First-principles data

| crystal | case | theory | remark | result |
|---|---|---|---|---|
| vdW bilayer of In2S3 with α-In2Se3-type layers stacked AcBbA BcCaB and their four-coordinate sides in contact | at +4% biaxial strain, sites lettered from the bottom, anions in capitals | optB86b-vdW | not checked against measurements | valence-band maximum (VBM) vs. vacuum above the slab -7.143 eV; conduction band minimum relative to the top vacuum level -6.456 eV |
| an SnS-type monolayer of SiGeS2 (Si and S above, Ge and S below) | relaxed from a polar start | PBEsol with spin-orbit coupling | not checked against measurements; another form is lower than the polar one | E_VBM − E_vac,above at k = 0.78·ΓX -5.363 eV; conduction band minimum at 0.78 of the way along Γ–Y relative to the top vacuum level -4.211 eV |
| a bilayer of ZrSSe (S-Zr-Se from the bottom) on GaSe in AbbA CaB stacking | sites lettered from the bottom, anions in capitals, strained to a common lattice | rev-vdW-DF2 with spin-orbit coupling | not checked against measurements | highest valence-band energy minus the top-side vacuum energy, at 0.14 of the way from the Γ point to the K point -5.951 eV; layer 1 character of the valence-band maximum (bottom layer = 1) 85 %; layer 2 character of the valence-band maximum (bottom layer = 1) 15 %; EC(M) − E_vac,top -5.364 eV; layer 1 character of the conduction-band minimum (bottom layer = 1) 1 %; layer 2 character of the conduction-band minimum (bottom layer = 1) 99 % |
| bilayer of GaSe-type GaInS2 (S-Ga-In-S from the bottom) on SnSe2 in AbC AccA stacking | sites lettered from the bottom, anions in capitals, strained to a common lattice | rev-vdW-DF2 | not checked against measurements | valence-band maximum (VBM) vs. vacuum above the slab -6.270 eV; conduction band minimum relative to the top vacuum level -5.632 eV |
| a parallel bilayer of MgCl2 on PtSe2 in AbC AbC stacking | sites lettered from the bottom, anions in capitals, strained to a common lattice | HSE06 on r2SCAN+rVV10 geometries | not checked against measurements | VB edge position at Γ relative to E_vac on the upper side -5.862 eV; layer 1 character of the valence-band maximum (bottom layer = 1) 100 %; layer 2 character of the valence-band maximum (bottom layer = 1) 0.00 %; E_CBM − E_vac(top) at 0.44 of the way from Γ to M -3.958 eV; layer 1 character of the conduction-band minimum (bottom layer = 1) 99 %; layer 2 character of the conduction-band minimum (bottom layer = 1) 1 % |
| CuInP2S6-type CuAlP2S6 monolayer | relaxed from a polar start, dipole pointing up | DFT (LDA) | not checked against measurements; another form is lower than the polar one | valence-band maximum (VBM) vs. vacuum above the slab -5.839 eV; conduction band minimum relative to the top vacuum level -3.556 eV |
| H-MoSTe (Te-Mo-S upward) on MoSe2, AbA BcB stacked heterobilayer | sites lettered from the bottom, anions in capitals, strained to a common lattice | HSE06 on r2SCAN+rVV10 geometries | not checked against measurements | VB edge position at Γ relative to E_vac on the upper side -6.375 eV; layer 1 character of the valence-band maximum (bottom layer = 1) 1 %; layer 2 character of the valence-band maximum (bottom layer = 1) 99 %; vacuum-aligned CBM at K (top-side vacuum reference) -5.447 eV; layer 1 character of the conduction-band minimum (bottom layer = 1) 100 %; layer 2 character of the conduction-band minimum (bottom layer = 1) 0.00 % |
| AbC BcA-stacked parallel MgBr2 bilayer | sites lettered from the bottom, anions in capitals | r2SCAN+rVV10 | not checked against measurements | VB edge position at Γ relative to E_vac on the upper side -7.721 eV; layer 1 character of the valence-band maximum (bottom layer = 1) 50 %; layer 2 character of the valence-band maximum (bottom layer = 1) 50 % |